When chromium(III) arsenate (I4$_1$md, #109) (start: r²SCAN) is calculated with G0W0 from r2SCAN, the G0W0 quasiparticle band gap (r2SCAN starting point) is 1.47 eV, the smallest same-spin direct gap from G0W0 on top of r²SCAN is 2.00 eV, the exchange splitting of the conduction band minimum from G0W0 on top of r2SCAN is 0.00 eV and the quasiparticle spin splitting of the VB edge in r²SCAN-based G_0W_0 is 0.00 eV.